{"compound": "monoclinic ZrO2", "space_group": "No. 14", "system": "nearest-neighbor F(O)–V(O) pair, charge 0, spin 1/2, on the O site with 4 Zr at a mean 2.21 Å and the O site with 3 Zr at a mean 2.09 Å, about C1 symmetry, nucleus: Zr with 6 O at 2.09 to 2.26 Å, 3.34 Å from the atom with the most spin", "method": "r2SCAN on HSE06 geometries", "remark": "not checked against measurements", "quadrupole coupling eQVzz/h of ⁹¹Zr [MHz]": -38.7}